First-principles data

- Hg (No. 191), after r2SCAN structural relaxation: LAK (remark: the lattice has imaginary phonons at 295 K in one or more functionals) ballistic conductance per area (across the (0001) plane) 0.166 ×10¹⁵ S/m², ballistic conductance per area (across the (10-10) plane) 0.219 ×10¹⁵ S/m², ballistic conductance per area (across the (11-20) plane) 0.220 ×10¹⁵ S/m², ballistic conductance per area (across the (10-11) plane) 0.186 ×10¹⁵ S/m²
- ScHCl (R-3m), r2SCAN structure: LAK (remark: without dispersion, so weakly bound layers or chains may lie too far apart) ballistic conductance per area (across the (0001) plane) 0.00711 ×10¹⁵ S/m², ballistic conductance per area (across the (10-10) plane) 0.115 ×10¹⁵ S/m², ballistic conductance per area (across the (11-20) plane) 0.115 ×10¹⁵ S/m², ballistic conductance per area (across the (10-11) plane) 0.114 ×10¹⁵ S/m²
- CsCl-type RhIn (No. 221), after r2SCAN structural relaxation: r²SCAN + SOC (remark: the lattice has imaginary phonons at 295 K in one or more functionals) ballistic conductance per area (across the (001) plane) 0.587 ×10¹⁵ S/m², ballistic conductance per area (across the (110) plane) 0.540 ×10¹⁵ S/m², ballistic conductance per area (across the (111) plane) 0.557 ×10¹⁵ S/m²
- YNiGa (Pnma), r2SCAN structure, axes b < a < c: r²SCAN + SOC ballistic conductance per area (across the (001) plane) 0.364 ×10¹⁵ S/m², ballistic conductance per area (across the (100) plane) 0.467 ×10¹⁵ S/m², ballistic conductance per area (across the (010) plane) 0.524 ×10¹⁵ S/m², ballistic conductance per area (across the (110) plane) 0.527 ×10¹⁵ S/m², ballistic conductance per area (across the (101) plane) 0.437 ×10¹⁵ S/m², ballistic conductance per area (across the (011) plane) 0.492 ×10¹⁵ S/m²
- Rh2Si (Pnma): LAK (remark: not checked against measurements) ballistic conductance per area (across the (001) plane) 0.585 ×10¹⁵ S/m², ballistic conductance per area (across the (100) plane) 0.489 ×10¹⁵ S/m², ballistic conductance per area (across the (010) plane) 0.481 ×10¹⁵ S/m², ballistic conductance per area (across the (110) plane) 0.485 ×10¹⁵ S/m², ballistic conductance per area (across the (101) plane) 0.536 ×10¹⁵ S/m², ballistic conductance per area (across the (011) plane) 0.523 ×10¹⁵ S/m²
- ScOsGe (No. 189), after r2SCAN structural relaxation: HSE06 hybrid DFT ballistic conductance per area (across the (0001) plane) 0.369 ×10¹⁵ S/m², ballistic conductance per area (across the (10-10) plane) 0.0507 ×10¹⁵ S/m², ballistic conductance per area (across the (11-20) plane) 0.0510 ×10¹⁵ S/m², ballistic conductance per area (across the (10-11) plane) 0.320 ×10¹⁵ S/m²
- Y3Ni6Al2 (No. 229), after r2SCAN structural relaxation: r²SCAN + SOC ballistic conductance per area (across the (001) plane) 0.273 ×10¹⁵ S/m², ballistic conductance per area (across the (110) plane) 0.277 ×10¹⁵ S/m², ballistic conductance per area (across the (111) plane) 0.279 ×10¹⁵ S/m²
- δ-Ni2Al3: TASK (remark: not checked against measurements) ballistic conductance per area (across the (0001) plane) 0.392 ×10¹⁵ S/m², ballistic conductance per area (across the (10-10) plane) 0.555 ×10¹⁵ S/m², ballistic conductance per area (across the (11-20) plane) 0.552 ×10¹⁵ S/m², ballistic conductance per area (across the (10-11) plane) 0.519 ×10¹⁵ S/m², ballistic conductance per area (mean over all planes) 0.510 ×10¹⁵ S/m²
- Ca2InN (No. 63), r2SCAN-optimized geometry with lattice parameters a < c < b: r²SCAN + SOC ballistic conductance per area (across the (001) plane) 0.192 ×10¹⁵ S/m², ballistic conductance per area (across the (100) plane) 0.324 ×10¹⁵ S/m², ballistic conductance per area (across the (010) plane) 0.0290 ×10¹⁵ S/m², ballistic conductance per area (across the (110) plane) 0.319 ×10¹⁵ S/m², ballistic conductance per area (across the (101) plane) 0.296 ×10¹⁵ S/m², ballistic conductance per area (across the (011) plane) 0.188 ×10¹⁵ S/m²
- HfNi3 (R-3m), r2SCAN structure: LAK ballistic conductance per area (across the (0001) plane) 0.225 ×10¹⁵ S/m², ballistic conductance per area (across the (10-10) plane) 0.126 ×10¹⁵ S/m², ballistic conductance per area (across the (11-20) plane) 0.123 ×10¹⁵ S/m², ballistic conductance per area (across the (10-11) plane) 0.131 ×10¹⁵ S/m²
- HfCo3B2 (No. 191), after r2SCAN structural relaxation: LAK (remark: the lattice has imaginary phonons at 295 K in one or more functionals) ballistic conductance per area (across the (0001) plane) 0.942 ×10¹⁵ S/m², ballistic conductance per area (across the (10-10) plane) 0.367 ×10¹⁵ S/m², ballistic conductance per area (across the (11-20) plane) 0.367 ×10¹⁵ S/m², ballistic conductance per area (across the (10-11) plane) 0.827 ×10¹⁵ S/m²
- BaCdGe (No. 194), after r2SCAN structural relaxation: DFT (PBEsol) ballistic conductance per area (across the (0001) plane) 0.0388 ×10¹⁵ S/m², ballistic conductance per area (across the (10-10) plane) 0.0736 ×10¹⁵ S/m², ballistic conductance per area (across the (11-20) plane) 0.0741 ×10¹⁵ S/m², ballistic conductance per area (across the (10-11) plane) 0.0701 ×10¹⁵ S/m²
- W2OsB2 (Pnnm), r2SCAN structure, axes c < a < b: r2SCAN meta-GGA ballistic conductance per area (across the (111) plane) 0.608 ×10¹⁵ S/m²
- Lu3Ni6Si2 (No. 229), after r2SCAN structural relaxation: r²SCAN + SOC ballistic conductance per area (across the (001) plane) 0.136 ×10¹⁵ S/m², ballistic conductance per area (across the (110) plane) 0.136 ×10¹⁵ S/m², ballistic conductance per area (across the (111) plane) 0.138 ×10¹⁵ S/m²
- La3TiBi5 (No. 193), after r2SCAN structural relaxation: DFT (PBEsol) (remark: without dispersion, so weakly bound layers or chains may lie too far apart) ballistic conductance per area (across the (0001) plane) 0.292 ×10¹⁵ S/m², ballistic conductance per area (across the (10-10) plane) 0.125 ×10¹⁵ S/m², ballistic conductance per area (across the (11-20) plane) 0.126 ×10¹⁵ S/m², ballistic conductance per area (across the (10-11) plane) 0.259 ×10¹⁵ S/m²
- AlB2-type ScB2 (No. 191): HSE06 hybrid DFT (remark: not checked against measurements) ballistic conductance per area (across the (0001) plane) 0.618 ×10¹⁵ S/m², ballistic conductance per area (across the (10-10) plane) 0.672 ×10¹⁵ S/m², ballistic conductance per area (across the (11-20) plane) 0.667 ×10¹⁵ S/m², ballistic conductance per area (across the (10-11) plane) 0.652 ×10¹⁵ S/m², ballistic conductance per area (mean over all planes) 0.654 ×10¹⁵ S/m²
- L21 Au2ZrIn, after r2SCAN structural relaxation: LAK ballistic conductance per area (across the (001) plane) 0.491 ×10¹⁵ S/m², ballistic conductance per area (across the (110) plane) 0.508 ×10¹⁵ S/m², ballistic conductance per area (across the (111) plane) 0.542 ×10¹⁵ S/m²
- TiIrSi (No. 62), at the r2SCAN equilibrium geometry, lattice constants ordered b < a < c: LAK ballistic conductance per area (across the (111) plane) 0.417 ×10¹⁵ S/m²
- LaNi2In (No. 51), at the r2SCAN equilibrium geometry, lattice constants ordered b < a < c: DFT (PBEsol) ballistic conductance per area (across the (111) plane) 0.436 ×10¹⁵ S/m²
- Y3Ru (No. 62), geometry optimized at the r²SCAN level, axis convention c < a < b: r²SCAN + SOC ballistic conductance per area (across the (111) plane) 0.203 ×10¹⁵ S/m²
- TiAl3-type NbGa3, after r2SCAN structural relaxation: r2SCAN meta-GGA ballistic conductance per area (across the (001) plane) 0.147 ×10¹⁵ S/m², ballistic conductance per area (across the (100) plane) 0.127 ×10¹⁵ S/m², ballistic conductance per area (across the (110) plane) 0.126 ×10¹⁵ S/m², ballistic conductance per area (across the (101) plane) 0.136 ×10¹⁵ S/m², ballistic conductance per area (across the (111) plane) 0.131 ×10¹⁵ S/m²
- CsCl-type MgTl, after r2SCAN structural relaxation: r2SCAN meta-GGA ballistic conductance per area (across the (001) plane) 0.781 ×10¹⁵ S/m², ballistic conductance per area (across the (110) plane) 0.863 ×10¹⁵ S/m², ballistic conductance per area (across the (111) plane) 0.908 ×10¹⁵ S/m²
- hcp Sr, after r2SCAN structural relaxation: DFT (PBEsol) ballistic conductance per area (across the (0001) plane) 0.310 ×10¹⁵ S/m², ballistic conductance per area (across the (10-10) plane) 0.188 ×10¹⁵ S/m², ballistic conductance per area (across the (11-20) plane) 0.196 ×10¹⁵ S/m², ballistic conductance per area (across the (10-11) plane) 0.245 ×10¹⁵ S/m²
- D022 VNi3 (I4/mmm): DFT (PBEsol) (remark: not checked against measurements) ballistic conductance per area (across the (001) plane) 0.648 ×10¹⁵ S/m², ballistic conductance per area (across the (100) plane) 0.616 ×10¹⁵ S/m², ballistic conductance per area (across the (110) plane) 0.654 ×10¹⁵ S/m², ballistic conductance per area (across the (101) plane) 0.618 ×10¹⁵ S/m², ballistic conductance per area (across the (111) plane) 0.654 ×10¹⁵ S/m², ballistic conductance per area (mean over all planes) 0.642 ×10¹⁵ S/m²
- Y3Zn11 (No. 71), r2SCAN-relaxed structure, a < b < c: r2SCAN meta-GGA ballistic conductance per area (across the (001) plane) 0.410 ×10¹⁵ S/m², ballistic conductance per area (across the (100) plane) 0.570 ×10¹⁵ S/m², ballistic conductance per area (across the (010) plane) 0.386 ×10¹⁵ S/m², ballistic conductance per area (across the (110) plane) 0.547 ×10¹⁵ S/m², ballistic conductance per area (across the (101) plane) 0.560 ×10¹⁵ S/m², ballistic conductance per area (across the (011) plane) 0.410 ×10¹⁵ S/m²
- La5Ni6In11 (No. 65), geometry optimized at the r²SCAN level, axis convention c < a < b: r2SCAN meta-GGA ballistic conductance per area (across the (001) plane) 0.255 ×10¹⁵ S/m², ballistic conductance per area (across the (100) plane) 0.112 ×10¹⁵ S/m², ballistic conductance per area (across the (010) plane) 0.113 ×10¹⁵ S/m², ballistic conductance per area (across the (110) plane) 0.114 ×10¹⁵ S/m², ballistic conductance per area (across the (101) plane) 0.249 ×10¹⁵ S/m², ballistic conductance per area (across the (011) plane) 0.249 ×10¹⁵ S/m²
- Sc3P2 (Pnma), r2SCAN structure, axes b < a < c: r2SCAN meta-GGA ballistic conductance per area (across the (111) plane) 0.319 ×10¹⁵ S/m²
- Li2CuP (No. 194), after r2SCAN structural relaxation: r2SCAN meta-GGA ballistic conductance per area (across the (0001) plane) 0.0743 ×10¹⁵ S/m², ballistic conductance per area (across the (10-10) plane) 0.185 ×10¹⁵ S/m², ballistic conductance per area (across the (11-20) plane) 0.186 ×10¹⁵ S/m², ballistic conductance per area (across the (10-11) plane) 0.174 ×10¹⁵ S/m²
- K3Au5In (No. 74), r2SCAN-optimized geometry with lattice parameters a < c < b: HSE06 hybrid DFT ballistic conductance per area (across the (111) plane) 0.215 ×10¹⁵ S/m²
- HfIrSn (No. 189), after r2SCAN structural relaxation: DFT (PBEsol) ballistic conductance per area (across the (0001) plane) 0.385 ×10¹⁵ S/m², ballistic conductance per area (across the (10-10) plane) 0.0516 ×10¹⁵ S/m², ballistic conductance per area (across the (11-20) plane) 0.0516 ×10¹⁵ S/m², ballistic conductance per area (across the (10-11) plane) 0.333 ×10¹⁵ S/m²
- CrB-type CaSi: HSE06 hybrid DFT (remark: not checked against measurements) ballistic conductance per area (across the (001) plane) 0.278 ×10¹⁵ S/m², ballistic conductance per area (across the (100) plane) 0.222 ×10¹⁵ S/m², ballistic conductance per area (across the (010) plane) 0.155 ×10¹⁵ S/m², ballistic conductance per area (across the (110) plane) 0.221 ×10¹⁵ S/m², ballistic conductance per area (across the (101) plane) 0.262 ×10¹⁵ S/m², ballistic conductance per area (across the (011) plane) 0.267 ×10¹⁵ S/m²
- LiRuGa2 (Fm-3m), r2SCAN structure: HSE06 hybrid DFT ballistic conductance per area (across the (001) plane) 0.865 ×10¹⁵ S/m², ballistic conductance per area (across the (110) plane) 0.859 ×10¹⁵ S/m², ballistic conductance per area (across the (111) plane) 0.851 ×10¹⁵ S/m²